Simulation summary

compound, symmetry, method, electron mass (in the ab plane) [m_e], electron mass (along c) [m_e]
Ca6H2IN3, "P-3m1, no. 164", r2SCAN, 0.87, 2.0